Computed values

Crystal & Case & Functional & Remark & Adsorption energy (negative if bound) [eV] \\
\hline
adsorbed SnCl$_{4}$ on a bare α-Al$_{2}$O$_{3}$ (0001) surface & molecularly adsorbed at 0.73 per nm² & ωB97M-V//r2SCAN+rVV10 & not checked against measurements; partly dissociated, with a bond stretched by over 18%; at best metastable, as a reacted form is lower in r2SCAN+rVV10 & -2.50 \\
SiMe3(NMe2) adsorbed on α-quartz SiO2(0001) with 9.7 geminal silanols per nm² & coverage 0.70 per nm², intact & r2SCAN+rVV10 in VASP & this method missed its lab check & -0.82 \\
CF$_{4}$ adsorbed on amorphous Si$_{3}$N$_{4}$ with 4.3 NH$_{2}$ and 4.3 NH per nm² & molecularly adsorbed at 0.86 per nm² & r2SCAN+rVV10 & not checked against measurements; one small patch, and a learned potential made the glass; the surface is metastable, as it has a lower form & -0.31 \\
H$_{2}$O on an amorphous HfO$_{2}$ film surface with [OH] = 6.7 nm⁻² & molecularly adsorbed at 0.84 per nm² & ωB97M-V//r2SCAN+rVV10 & not checked against measurements; one small patch, and a learned potential made the glass & -0.90 \\